Task: estimate the r2SCAN+rVV10 result for the reaction Hf(NMe2)4 → C8H23HfN4* + H* (by C-H scission; Hf(NMe2)4 = tetrakis(dimethylamido)hafnium) at a full inhibitor layer of imidazole (bound by imidazole → C3H3N2* + ½ H2; 6.1 per nm²), less one molecule per cell, on clean W(110) (surface cell area 1.48 nm²) (remark: the inhibitors move aside, over an unknown barrier).
Answer: transition-state Bader charge of the reacting C atom 0.20 e and transition-state Bader charge of the reacting H atom -0.20 e

Q: What does r2SCAN+rVV10 give for the reaction [C4H10O3Si]H* + RuO4 → [C4H10O3Si]ORuO2(OH)* at a full inhibitor layer of butyltrihydroxysilane (bound by Si(nBu)(OH)3 → SiC4H11O3* + ½ H2; 5.4 per nm²) on clean Cu(111) (surface cell area 1.48 nm²) (remark: the reference layer relaxed to a lower form)?
A: The transition-state Bader charge of the reacting C atom is -0.07 e and the transition-state Bader charge of the reacting H atom is 0.42 e.

Q: What does r2SCAN+rVV10 give for the reaction CCTBA → C12H9Co2O6* + H* (by C-H scission; CCTBA = dicobalt hexacarbonyl tert-butylacetylene) at a full inhibitor layer of (dimethylamino)trimethylsilane (bound by SiMe3(NMe2) → SiC5H14N* + ½ H2; 1.9 per nm²), less one molecule per cell, on clean Ru(0001) (surface cell area 1.57 nm²) (remark: an unconfirmed saddle)?
A: The transition-state Bader charge of the reacting C atom is -0.46 e and the transition-state Bader charge of the reacting H atom is -0.07 e.